formula; space group; system; method; DOS near E_F (about ±0.2 eV) [states/eV per atom]; spin polarization around the Fermi energy [%]; largest on-site spin moment [μ_B]; tension-positive uniaxial stress [GPa]
Co4WTi; F-43m, cubic; [110] axis strained by -3%, remaining dimensions unchanged; PBE; 1.570; -14.82; 0.417; -13.82